Computed values

Crystal; Space group; Theory; Result
monoclinic Rb2PdS3; C2/c, #15; optB86b-vdW; formation energy from the elements -0.9 eV/atom
Na2LiCuS2; P-42m; hybrid DFT (HSE06); calculated electronic band gap 2.5 eV
cubic potassium hexaboride (KB6); Pm-3m, #221; DFT (PBE); mean atomic volume 11 Å^3/atom
monoclinic NiRhVO5; C2/c, #15; a study of an altermagnet's splitting in HSE06 (with r2SCAN+U's k-mesh correction); mean altermagnetic spin-splitting energy calculated with the HSE06 hybrid functional 0.069 eV